First-principles data

## aqueous [CdF3(OH)(H2O)2]²⁻, octahedral, singlet
B3LYP-D4/C-PCM with 12 explicit outer waters results
mean bond length from Cd to F: 2.268 Å
mean bond length from Cd to hydroxide: 2.236 Å
mean bond length from Cd to water: 2.470 Å
number of hydrogen bonds donated to the outer waters: 5
number of hydrogen bonds accepted from the outer waters: 10

## [CdF₂(H₂O)₄] dissolved in water, S = 0 state in an octahedral environment
B3LYP-D4/C-PCM with 12 explicit outer waters results
mean bond length from Cd to F: 2.232 Å
mean bond length from Cd to water: 2.369 Å
number of hydrogen bonds donated to the outer waters: 8
number of hydrogen bonds accepted from the outer waters: 7